{"compound": "α-cristobalite SiO2(101) slab bearing 4.9 single silanols (≡Si-OH) per square nanometer of surface", "system": "band of the antisymmetric Ru-C stretch of C bonded to O and Ru (one mode per cell) at the reacting site after the step O-H* + RuCpEt(CO)2 → O-Ru(C5H5)(CO)2* + C2H6, 1.6 nm² cell", "method": "rev-vdW-DF2", "remark": "the product may have lower forms", "mean length of the stretching bonds [Å]": 1.871}